In2ScB2N5 (space group R3m); DFT-PBEsol (remark: doubtful); hole mass (harmonic mean over directions) 0.540 m_e
C₁₀H₂₄Cu₂N₄O₈ (space group P-1); HSE12s (remark: not the ground state; doubtful); hole mass (harmonic mean over directions) 2.528 m_e
CsLiTlBi (space group R3m); DFT (LDA) (remark: doubtful: the gap is so narrow that the bands may be inverted); hole mass (harmonic mean over directions) 0.316 m_e
Hf₂TiSiO₈ (space group Cmm2); DFT (r2SCAN); hole mass (harmonic mean over directions) 2.250 m_e
C8H10N2 (space group P21/c), at 2 GPa; optB88-vdW; hole mass (harmonic mean over directions) 1.508 m_e
CsGeO₆Cl (space group P312), -1.6% axial strain in the [11-20] direction; DFT (r2SCAN) (remark: doubtful); hole mass (harmonic mean over directions) 5.187 m_e
Cu2MnSiSe4 (space group I-42m); AK13; hole mass (harmonic mean over directions) 0.433 m_e; largest spin moment on one atom 4.408 μB
CsCl-type caesium bromide (space group Pm-3m); hybrid DFT (HSE06) (remark: doubtful); hole mass (harmonic mean over directions) 1.331 m_e
Hf₂TeSe₆ (space group P-31m); DFT (LDA); hole mass (harmonic mean over directions) 0.479 m_e
MgCd₂HgS₄ (space group I-42m); DFT-PBEsol; hole mass (harmonic mean over directions) 0.403 m_e; shear modulus (Hill average) 17.05 GPa; Young's modulus (Hill average) 46.73 GPa; elastic constant C11 72.18 GPa; elastic constant C12 53.65 GPa
Pb₃MoO₆ (space group C2/m), under biaxial strain of -3% in the (001) plane; MS2; hole mass (harmonic mean over directions) 0.556 m_e; median energy of the optical transitions 4.077 eV; energy relative to the unstrained cell 11.23 meV/atom; mean in-plane stress, positive in tension -4.046 GPa
C₃₀H₁₈ (space group P2₁/c), at 2 GPa; SCC-DFTB+LJ (tight binding) (remark: doubtful); hole mass (harmonic mean over directions) 3.973 m_e
Ba₂GaNbO₆ (space group P4/mmm), -1.6% axial strain in the [100] direction; hybrid DFT (HSE06) (remark: doubtful); hole mass (harmonic mean over directions) 1.424 m_e
CaLa₂ZrO₆ (space group R3); GAM (remark: doubtful); hole mass (harmonic mean over directions) 2.590 m_e
InAl₄Sb₂As₃ (space group I-4m2); r²SCAN+SOC; hole mass (harmonic mean over directions) 0.183 m_e
GaAl₅P₄As₂ (space group Cm), under biaxial strain of -2% in the (001) plane; DFT (r2SCAN); hole mass (harmonic mean over directions) 0.391 m_e; energy relative to the unstrained cell 8.728 meV/atom; mean in-plane stress, positive in tension -3.353 GPa